First-principles data

CHCCCH(ads) → CHCCC(ads) + H(ads) on the Ru(10-15) surface | harmonic transition-state theory on rev-vdW-DF2 (remark: this method missed its lab check on barriers) | log10 of the rate constant of the forward reaction in s⁻¹ at 200 °C: 6.5 | log10 of the rate constant of the forward reaction in s⁻¹ at 300 °C: 7.8 | log10 of the rate constant of the forward reaction in s⁻¹ at 400 °C: 8.7 | log10 of the reverse reaction rate per site in s⁻¹ at unit coverages and 300 °C: 5.9 | log10 of the reactive sticking coefficient at 300 °C: 0.0
reaction Mo((CH3)3CN)2(N(CH3)2)* → Mo((CH3)3CN)2* + N(CH3)2* on Si-terminated hexagonal MoSi2(10-11) | harmonic transition-state theory on optB88-vdW//rev-vdW-DF2 (remark: the same calculation in rev-vdW-DF2 missed its lab check on barriers) | log10 of the rate constant of the forward reaction in s⁻¹ at 200 °C: 10.4 | log10 of the rate constant of the forward reaction in s⁻¹ at 300 °C: 10.9 | log10 of the rate constant of the forward reaction in s⁻¹ at 400 °C: 11.2 | log10 of the reverse reaction rate per site in s⁻¹ at unit coverages and 300 °C: 7.4
reaction Co(acac)3* + H* → Co(acac)2* + Hacac* on Al/Co-terminated CoAl(110), Hacac: acetylacetone (enol), acac: acetylacetonate | harmonic transition-state theory on RPBE//rev-vdW-DF2 (remark: a lower minimum lies just before the saddle; DFT didn't follow the whole path) | log10 k_fwd (s⁻¹ per site, unit coverages) at 200 °C: -0.7 | log10 k_fwd (s⁻¹ per site, unit coverages) at 300 °C: 1.7 | log10 k_fwd (s⁻¹ per site, unit coverages) at 400 °C: 3.5
the reaction NH3* → NH2* + H* on Rh(111) precovered with 1.9 (Cp) per nm², 1.57 nm² cell | harmonic transition-state theory on RPBE//rev-vdW-DF2 | log10 of the rate constant of the forward reaction in s⁻¹ at 200 °C: 0.9 | log10 of the rate constant of the forward reaction in s⁻¹ at 300 °C: 3.0 | log10 of the rate constant of the forward reaction in s⁻¹ at 400 °C: 4.5 | log10 of the reverse reaction rate per site in s⁻¹ at unit coverages and 300 °C: 4.6 | log10 of the unblocked reaction probability per gas-surface encounter at 300 °C (no blocking by the layer): -10.6
reaction Ir(EtCp)(cod)* + O* → Ir(EtCp)* + cyclo[CH(O)CH2CH2CHCHCH2CH2CH]* on Ir(111), cod: 1,5-cyclooctadiene | harmonic transition-state theory on optB88-vdW//rev-vdW-DF2 (remark: the same calculation in rev-vdW-DF2 missed its lab check on barriers; the path may rise further; only an estimate, as no saddle converged) | log10 k_fwd (s⁻¹ per site, unit coverages) at 200 °C: 9.2 | log10 k_fwd (s⁻¹ per site, unit coverages) at 300 °C: 9.6 | log10 k_fwd (s⁻¹ per site, unit coverages) at 400 °C: 9.9 | log10 of the reverse reaction rate per site in s⁻¹ at unit coverages and 300 °C: -5.9
dissociation of adsorbed CH2CHCH2 into adsorbed CH2CHCH and an adsorbed H atom on Si-terminated MnP-type RhSi(011) (axes b < a < c) | harmonic transition-state theory on r2SCAN+rVV10//rev-vdW-DF2 (remark: the same calculation in rev-vdW-DF2 missed its lab check on barriers) | log10 of the rate constant of the forward reaction in s⁻¹ at 200 °C: 3.1 | log10 of the rate constant of the forward reaction in s⁻¹ at 300 °C: 4.8 | log10 of the rate constant of the forward reaction in s⁻¹ at 400 °C: 5.9 | log10 of the reverse reaction rate per site in s⁻¹ at unit coverages and 300 °C: 5.0
reaction Ni(tmeda)Cl2* + SiI3* → Ni(tmeda)Cl* + SiClI3* on Ni-terminated δ-Ni2Si(100) (axes b < a < c), tmeda: tetramethylethylenediamine | harmonic transition-state theory on rev-vdW-DF2 (remark: this method missed its lab check on barriers; close to its periodic image, so may depend on the cell's size; only an estimate, as no saddle converged; further bonds break past the saddle) | log10 k_fwd (s⁻¹ per site, unit coverages) at 200 °C: 4.2 | log10 k_fwd (s⁻¹ per site, unit coverages) at 300 °C: 5.8 | log10 k_fwd (s⁻¹ per site, unit coverages) at 400 °C: 7.0 | log10 of the reverse reaction rate per site in s⁻¹ at unit coverages and 300 °C: 6.1
reaction Mo(CH2CHCH2)Cp(CO)2* → Mo(CH2CHCH)Cp(CO)2* + H* on Mo(110) precovered with 1.7 (Cp) per nm², simulation cell of 1.75 nm² in the surface plane | harmonic transition-state theory on r2SCAN+rVV10//rev-vdW-DF2 (remark: the same calculation in rev-vdW-DF2 missed its lab check on clean surfaces' barriers; an adsorbed state may be short-lived; no saddle, as the path falls straight to the products; may be too fast, as any rise to the separated fragments isn't counted) | log10 of the rate constant of the forward reaction in s⁻¹ at 200 °C: 12.0 | log10 of the rate constant of the forward reaction in s⁻¹ at 300 °C: 12.2 | log10 of the rate constant of the forward reaction in s⁻¹ at 400 °C: 12.4
formation of TiN* and H* from adsorbed TiHN on (100)-oriented TiN with N/Ti surface termination | harmonic transition-state theory on RPBE//rev-vdW-DF2 | log10 of the rate constant of the forward reaction in s⁻¹ at 200 °C: -1.1 | log10 of the rate constant of the forward reaction in s⁻¹ at 300 °C: 1.4 | log10 of the rate constant of the forward reaction in s⁻¹ at 400 °C: 3.2 | log10 of the reverse reaction rate per site in s⁻¹ at unit coverages and 300 °C: 9.5
AlH2* → AlH* + H* on the Al-terminated Al3Ti(110) surface | harmonic transition-state theory on rev-vdW-DF2 (remark: this method missed its lab check on barriers) | log10 of the rate constant of the forward reaction in s⁻¹ at 200 °C: 10.6 | log10 of the rate constant of the forward reaction in s⁻¹ at 300 °C: 11.1 | log10 of the rate constant of the forward reaction in s⁻¹ at 400 °C: 11.5 | log10 of the reverse reaction rate per site in s⁻¹ at unit coverages and 300 °C: 11.1
dissociation of adsorbed P2 to 2 adsorbed P atoms on the Si termination of tetragonal WSi2(112) | harmonic transition-state theory on optB88-vdW//rev-vdW-DF2 (remark: the same calculation in rev-vdW-DF2 missed its lab check on barriers; the surface itself rearranges) | log10 of the rate constant of the forward reaction in s⁻¹ at 200 °C: 8.9 | log10 of the rate constant of the forward reaction in s⁻¹ at 300 °C: 9.5 | log10 of the rate constant of the forward reaction in s⁻¹ at 400 °C: 10.0 | log10 of the reverse reaction rate per site in s⁻¹ at unit coverages and 300 °C: 6.9
MoCl2* + H* → MoCl* + HCl* on Si-terminated Mo3Si(110) | harmonic transition-state theory on rev-vdW-DF2 (remark: this method missed its lab check on barriers) | log10 k_fwd (s⁻¹ per site, unit coverages) at 200 °C: 2.8 | log10 k_fwd (s⁻¹ per site, unit coverages) at 300 °C: 4.8 | log10 k_fwd (s⁻¹ per site, unit coverages) at 400 °C: 6.2 | log10 of the reverse reaction rate per site in s⁻¹ at unit coverages and 300 °C: 12.2
dissociation of adsorbed AlH2Cl into adsorbed AlH2 and Cl on the Al/Ir-terminated IrAl(110) surface | harmonic transition-state theory on optB88-vdW//rev-vdW-DF2 (remark: the same calculation in rev-vdW-DF2 missed its lab check on barriers; a bond is so stretched that an adsorbate may be little more than its pieces) | log10 of the rate constant of the forward reaction in s⁻¹ at 200 °C: 4.0 | log10 of the rate constant of the forward reaction in s⁻¹ at 300 °C: 5.5 | log10 of the rate constant of the forward reaction in s⁻¹ at 400 °C: 6.5 | log10 of the reverse reaction rate per site in s⁻¹ at unit coverages and 300 °C: 12.2
SiH2I* → SiHI* + H* on the Si-terminated CoSi2(111) surface | harmonic transition-state theory on optB88-vdW//rev-vdW-DF2 (remark: the same calculation in rev-vdW-DF2 missed its lab check on barriers) | log10 of the rate constant of the forward reaction in s⁻¹ at 200 °C: 10.1 | log10 of the rate constant of the forward reaction in s⁻¹ at 300 °C: 10.6 | log10 of the rate constant of the forward reaction in s⁻¹ at 400 °C: 10.9 | log10 of the reverse reaction rate per site in s⁻¹ at unit coverages and 300 °C: 8.5
the reaction Al(Cp)* → Al* + (Cp)* on Al-terminated RuAl(100) | harmonic transition-state theory on r2SCAN+rVV10//rev-vdW-DF2 (remark: the same calculation in rev-vdW-DF2 missed its lab check on barriers; DFT didn't follow the whole path) | log10 of the rate constant of the forward reaction in s⁻¹ at 200 °C: 8.3 | log10 of the rate constant of the forward reaction in s⁻¹ at 300 °C: 8.9 | log10 of the rate constant of the forward reaction in s⁻¹ at 400 °C: 9.4 | log10 of the reverse reaction rate per site in s⁻¹ at unit coverages and 300 °C: 7.7 | log10 of the reactive sticking coefficient at 300 °C: 0.0
cleavage of iodine from surface-bound SiI2, with SiI and I both staying adsorbed, on C54-TiSi2(111) terminated by silicon | harmonic transition-state theory on RPBE//rev-vdW-DF2 | log10 of the rate constant of the forward reaction in s⁻¹ at 200 °C: 9.0 | log10 of the rate constant of the forward reaction in s⁻¹ at 300 °C: 9.6 | log10 of the rate constant of the forward reaction in s⁻¹ at 400 °C: 10.1 | log10 of the reverse reaction rate per site in s⁻¹ at unit coverages and 300 °C: 9.0 | log10 of the reactive sticking coefficient at 300 °C: 0.0
the reaction Al(C2H5)(Cp)* → Al(C2H5)* + (Cp)* on Al-terminated γ-TiAl(110) | harmonic transition-state theory on rev-vdW-DF2 (remark: this method missed its lab check on barriers; no saddle was found on the path) | log10 of the rate constant of the forward reaction in s⁻¹ at 200 °C: 12.2 | log10 of the rate constant of the forward reaction in s⁻¹ at 300 °C: 12.5 | log10 of the rate constant of the forward reaction in s⁻¹ at 400 °C: 12.7 | log10 of the reverse reaction rate per site in s⁻¹ at unit coverages and 300 °C: 9.6
CH3NCH2(ads) → CH3NCH(ads) + H(ads) on the Cu(111) surface | harmonic transition-state theory on optB88-vdW//rev-vdW-DF2 (remark: the same calculation in rev-vdW-DF2 missed its lab check on barriers) | log10 of the rate constant of the forward reaction in s⁻¹ at 200 °C: 1.6 | log10 of the rate constant of the forward reaction in s⁻¹ at 300 °C: 3.5 | log10 of the rate constant of the forward reaction in s⁻¹ at 400 °C: 4.9 | log10 of the reverse reaction rate per site in s⁻¹ at unit coverages and 300 °C: 6.8 | log10 of the reactive sticking coefficient at 300 °C: -6.2
dissociation of adsorbed Hf(NH)I2 into adsorbed HfNI2 and H on the Hf/N-terminated HfN(100) surface | harmonic transition-state theory on rev-vdW-DF2 (remark: this method missed its lab check on barriers; the program warned about an electronic state; the barrier may be too low, as DFT didn't follow the whole path) | log10 of the rate constant of the forward reaction in s⁻¹ at 200 °C: 3.7 | log10 of the rate constant of the forward reaction in s⁻¹ at 300 °C: 5.3 | log10 of the rate constant of the forward reaction in s⁻¹ at 400 °C: 6.4 | log10 of the reverse reaction rate per site in s⁻¹ at unit coverages and 300 °C: 4.9
surface reaction SiH3N(C(CH3)(NCH(CH3)2))(CH(CH3)2)(ads) → iPr-amd(ads) + SiH3(ads) on Co(0001), iPr-amd: N,N'-diisopropylacetamidinate | harmonic transition-state theory on rev-vdW-DF2 (remark: this method missed its lab check on barriers; the path may rise further; it probably has a faster way to split; only an estimate, as no saddle converged; further bonds break past the saddle) | log10 of the rate constant of the forward reaction in s⁻¹ at 200 °C: 8.4 | log10 of the rate constant of the forward reaction in s⁻¹ at 300 °C: 8.8 | log10 of the rate constant of the forward reaction in s⁻¹ at 400 °C: 9.2 | log10 of the reverse reaction rate per site in s⁻¹ at unit coverages and 300 °C: -9.8 | log10 of the reactive sticking coefficient at 300 °C: -4.5
Al(C2H5)Cl2* fragmentation step giving AlCl2* + C2H5* on a θ-CuAl2(001) slab terminated by Al | harmonic transition-state theory on r2SCAN+rVV10//rev-vdW-DF2 (remark: the same calculation in rev-vdW-DF2 missed its lab check on barriers) | log10 of the rate constant of the forward reaction in s⁻¹ at 200 °C: 5.6 | log10 of the rate constant of the forward reaction in s⁻¹ at 300 °C: 6.7 | log10 of the rate constant of the forward reaction in s⁻¹ at 400 °C: 7.5 | log10 of the reverse reaction rate per site in s⁻¹ at unit coverages and 300 °C: 8.7 | log10 of the reactive sticking coefficient at 300 °C: 0.0
the reaction CH2CH2OH* → CH2CHOH* + H* on W(110) | harmonic transition-state theory on optB88-vdW//rev-vdW-DF2 (remark: the same calculation in rev-vdW-DF2 missed its lab check on barriers) | log10 of the rate constant of the forward reaction in s⁻¹ at 200 °C: 8.8 | log10 of the rate constant of the forward reaction in s⁻¹ at 300 °C: 9.4 | log10 of the rate constant of the forward reaction in s⁻¹ at 400 °C: 9.9 | log10 of the reverse reaction rate per site in s⁻¹ at unit coverages and 300 °C: 4.3
the reaction AlH(CH3)2Cl* → Al(CH3)2Cl* + H* on Al-terminated Al3Ta(110) | harmonic transition-state theory on rev-vdW-DF2 (remark: this method missed its lab check on barriers) | log10 of the rate constant of the forward reaction in s⁻¹ at 200 °C: 4.2 | log10 of the rate constant of the forward reaction in s⁻¹ at 300 °C: 5.5 | log10 of the rate constant of the forward reaction in s⁻¹ at 400 °C: 6.5 | log10 of the reverse reaction rate per site in s⁻¹ at unit coverages and 300 °C: 6.6
reaction AlH3(N(CH3)3)* → AlH3* + N(CH3)3* on Al/Ni-terminated NiAl(110) precovered with 4.3 CO per nm², simulation cell of 0.94 nm² in the surface plane | harmonic transition-state theory on r2SCAN+rVV10//rev-vdW-DF2 (remark: the same calculation in rev-vdW-DF2 missed its lab check on clean surfaces' barriers; may be too fast, as any rise to the separated fragments isn't counted) | log10 of the rate constant of the forward reaction in s⁻¹ at 200 °C: 3.8 | log10 of the rate constant of the forward reaction in s⁻¹ at 300 °C: 5.5 | log10 of the rate constant of the forward reaction in s⁻¹ at 400 °C: 6.7 | log10 of the unblocked reaction probability per gas-surface encounter at 300 °C (no blocking by the layer): 0.0